Computed values

Ge₃W₂ (I4/mmm) / DFT-HSE06 / volume 15.0 Å³/atom
Nb₂WZr (P4/mmm) / DFT-r2SCAN / in-plane ρλ product 5.323 10⁻¹⁶ Ω m² / ρ_0λ along c 9.989 10⁻¹⁶ Ω m²
CaCuSe₃Y (Cmcm) / DFT-r2SCAN / calculated E_gap 1.31 eV
ordered Na₀.₅K₀.₅CdAs (P4mm) / mTASK (remark: doubtful) / directional harmonic mean hole mass ⟨1/m_h*⟩⁻¹ 0.436 m_e
InNi₂Pt₃ (P4/mmm), on the lattice of Pt3Ni2Au / MS0 / electronic DOS in a window of about ±0.2 eV centered on the Fermi energy 0.563 states/eV per atom / spin polarisation of the electronic states near the Fermi level -46.07 % / largest local magnetic moment (spin contribution) 1.086 Bohr magnetons
CGe₃ (R-3m), +1.6% biaxial strain in the (0001) plane / DFT-PBEsol / electronic DOS in a window of about ±0.2 eV centered on the Fermi energy 0.087 states/eV per atom / E_strain 5.315 meV per atom / mean in-plane stress σ_∥ (positive = tensile) 3.091 GPa
Ba4Ra2As3I3 (P-1) / PET-MAD-S 1.6 (machine-learned potential) / B_0 23 GPa
ZrV2N3 (R32) / MACE-MPA-0 (machine-learned potential) / G_VRH 118.4 GPa / E_Hill 303.8 GPa / C11 402.0 GPa / C12 138.7 GPa / C13 146.8 GPa / C33 434.2 GPa
tolovkite (IrSbS) (P213) / DFT-HSE06 / calculated E_gap 2.20 eV
ordered Mg₀.₅Cd₀.₂₅Zn₀.₂₅Te (Cm) / DFT-PBEsol / polycrystalline longitudinal elastic wave velocity v_l 3.504 km/s / isotropic aggregate V_S 1.705 km/s / Debye temperature derived from elastic moduli 179.3 K
AgAuInMg (F-43m) / MACE-MPA-0 (machine-learned potential) / G_VRH 12.39 GPa / E_Hill 35.08 GPa / C11 72.65 GPa / C12 68.40 GPa / C44 31.82 GPa / Poisson's ratio (Hill) 0.416
NSnZr₂ (R-3m) / DFT-PBEsol / ΔH_f -1.23 eV atom⁻¹